DFT results

Formula & Space group & System & Theory & Remark & Result \\
\hline
initially bare rutile GeO2(110), after replacing 1.9 O per nm² by S & - & reaction O(surface) + 1/2 S2(g) → S(surface) + 1/2 O2(g), 1.07 nm² cell & rev-vdW-DF2//r²SCAN+rVV10 & not checked against measurements; sensitive to the slab's thickness & mean reaction energy (from zero up to this coverage) 1.66 eV \\
a-InGaZnO (In:Ga:Zn = 1:1:2) & - & O atom (bonded to 2 In and 1 Ga; 2.75 Å from the defect) at an O vacancy holding two H (charge 0; as two H on metals; the missing O was bonded to 2 In and 2 Zn; nearest metals Zn at 1.8 Å, In at 2.2 Å, In at 2.4 Å, Zn at 2.6 Å and Ga at 3.3 Å) & r2SCAN & not checked against measurements; a learned potential made the glass; with the core hole its sign may differ & initial-state O 1s binding-energy shift (relative to its element's mean in the defect-free film) 0.00 eV; initial-state O 1s binding-energy shift (relative to the same atom without the defect) 0.21 eV \\
β-Si$_3$N$_4$(0001) functionalized with 6.0 NH$_2$ and 6.0 NH per square nanometer & - & reaction N-H* + N-AlMe(OiPr)* → (N)2Al(OiPr)* + CH4 (later ligand exchange; following N-H* + AlMe2(OiPr) → N-AlMe(OiPr)* + CH4; the grafted Al is bonded to one N and two NH2 of the surface), periodic cell with a 1.50 nm² cross section & rev-vdW-DF2//r²SCAN+rVV10 & not checked against measurements; other bonds change too & reaction energy (to the separated products) -0.12 eV; reaction energy (to the adsorbed products, before desorption) -0.26 eV; desorption energy of the gaseous product 0.14 eV \\
non-crystalline In-Ga oxide of metal composition In:Ga = 1:5 & - & O atom (neighbours Ga at 1.78 Å (which has 4 O), Ga at 1.85 Å (5 O), Ga at 2.03 Å (5 O)), defect-free, melt-quenched sample 3 & HSE06 ΔSCF on r²SCAN geometries & not checked against measurements; a learned potential made the glass & core-level O 1s binding-energy shift (relative to its element's mean in the defect-free film) 0.21 eV \\
Si$_2$H$_6$(ads) → SiH$_3$SiH$_2$(ads) + H(ads) on Si-terminated PtSi(011), axes b < a < c, at an F precoverage of 5.1 nm⁻² & - & simulation cell of 1.58 nm² in the surface plane & rev-vdW-DF2 & not checked against measurements; it may split as it lands & reaction energy (each species adsorbed separately) 0.04 eV \\
wurtzite AlN & P63mc & Zn on Al's site next to a vacancy of N, net spin 0 μB at charge +2 and 1 μB at charge +1 & r2SCAN & - & mass-weighted displacement ΔQ between the charge states (+2/+1) 2.98 amu^½ Å; largest displacement of an atom between the charge states (+2/+1) 0.35 Å \\
amorphous In-Ga-Zn oxide (In:Ga:Zn = 3:1:2) & - & In atom (bonded to 6 O; 2.81 Å from the defect) at interstitial H (charge -1; as a hydroxyl; nearest metals Ga at 2.3 Å, Zn at 2.5 Å, In at 2.6 Å, In at 2.8 Å and Zn at 2.8 Å) & HSE06 on r²SCAN geometries & such values missed their lab check, which had only other elements; a learned potential made the glass; it may ionize in a larger cell; metals trap two of the electrons, and in HSE06 such forms are almost never as stable as charge +1; the sign means little, as η is near 1 & quadrupole coupling C_Q of ¹¹⁵In -382 MHz \\
zinc-blende GaP & F-43m & Nb on Ga's site, net spin 1 μB at charge +1 and 2 μB at charge 0 & HSE06 + one-dimensional multiphonon theory & from an extrapolated curve; other routes probably dominate; such values missed their lab check badly, and real capture can be far faster & direct multiphonon capture cross-section at 300 K (hole capture at charge 0) 4e-21 cm²; direct multiphonon capture cross-section at 150 K (hole capture at charge 0) 6.7e-22 cm²; direct multiphonon capture cross-section at 450 K (hole capture at charge 0) 1.7e-20 cm²; direct multiphonon capture coefficient at 300 K (hole capture at charge 0) 5.7e-14 cm³/s; activation energy of the capture cross-section near 300 K (hole capture at charge 0) 0.09 eV \\